Computed values

## K2CaBr4 (Pbam)
r2SCAN+rVV10 results
theoretical density: 3.09 g/cm³
signed distance to the hull of all other phases (positive above): 3 meV/atom
E_coh per atom: 3.56 eV per atom

## CsPd2F5 (Imma)
r²SCAN results
theoretical density: 5.32 g/cm³
signed distance to the hull of all other phases (positive above): -9 meV/atom
E_coh per atom: 3.54 eV per atom

## tetragonal GaCuGeTe4 (I-4, No. 82)
r²SCAN results
theoretical density: 5.74 g/cm³
signed distance to the hull of all other phases (positive above): -6 meV/atom
E_coh per atom: 3.04 eV per atom

## monoclinic AuZnCuSiSe2S2 (P2_1, No. 4)
r²SCAN results
theoretical density: 5.63 g/cm³
signed distance to the hull of all other phases (positive above): 95 meV/atom
E_coh per atom: 3.51 eV per atom

## triclinic VBiSrO5 (P-1, No. 2)
r2SCAN+rVV10 results
theoretical density: 5.78 g/cm³
signed distance to the hull of all other phases (positive above): -13 meV/atom
E_coh per atom: 5.52 eV per atom

## orthorhombic AlY2S (Cmcm, No. 63)
r²SCAN results
theoretical density: 4.26 g/cm³
signed distance to the hull of all other phases (positive above): 2 meV/atom
E_coh per atom: 5.08 eV per atom
Fermi-level density of states: 0.51 per eV per atom

## triclinic LuSeO3F (P-1, No. 2), no spin
r²SCAN results
theoretical density: 5.73 g/cm³
E_coh per atom: 5.25 eV per atom

## tetragonal Pd5Li2Te (I4/mmm, No. 139)
r²SCAN results
theoretical density: 9.28 g/cm³
signed distance to the hull of all other phases (positive above): 23 meV/atom
E_coh per atom: 3.69 eV per atom
Fermi-level density of states: 0.28 per eV per atom

## trigonal Cd2BaCl6 (P-31m, No. 162)
r2SCAN+rVV10 results
theoretical density: 3.65 g/cm³
signed distance to the hull of all other phases (positive above): 42 meV/atom
E_coh per atom: 3.34 eV per atom

## 1T-titanium disulfide (P-3m1, No. 164)
r2SCAN+rVV10 results
theoretical density: 3.21 g/cm³
signed distance to the hull of all other phases (positive above): -28 meV/atom
E_coh per atom: 5.20 eV per atom
experimental value: density = 3.28 g/cm³, cohesive energy = 326.2 kcal/mol (CdI2 type)

## trigonal Er2SbCl2 (P-3m1, No. 164)
r2SCAN+D4 results
theoretical density: 6.44 g/cm³
signed distance to the hull of all other phases (positive above): 86 meV/atom
Fermi-level density of states: 0.29 per eV per atom

## monoclinic Bi3AsS3 (P2_1/m, No. 11)
r2SCAN+rVV10 results
theoretical density: 6.99 g/cm³
signed distance to the hull of all other phases (positive above): 66 meV/atom
E_coh per atom: 3.12 eV per atom

## hexagonal Sn3Y10Sb3 (P-62m, No. 189)
r2SCAN+rVV10 results
theoretical density: 6.01 g/cm³
signed distance to the hull of all other phases (positive above): -2 meV/atom
E_coh per atom: 4.90 eV per atom
Fermi-level density of states: 0.64 per eV per atom

## orthorhombic Zn2HgO3 (Fdd2, No. 43)
r²SCAN results
theoretical density: 7.81 g/cm³
signed distance to the hull of all other phases (positive above): 82 meV/atom
E_coh per atom: 3.13 eV per atom
Fermi-level density of states: 0.00 per eV per atom

## orthorhombic Pd3BaSb (Imma, No. 74)
r2SCAN+rVV10 results
theoretical density: 8.14 g/cm³
signed distance to the hull of all other phases (positive above): 50 meV/atom
E_coh per atom: 4.35 eV per atom
Fermi-level density of states: 0.34 per eV per atom

## triclinic RhZn3Hg8Se12 (P1, No. 1)
r2SCAN+rVV10 results
theoretical density: 7.41 g/cm³
signed distance to the hull of all other phases (positive above): 96 meV/atom
E_coh per atom: 2.38 eV per atom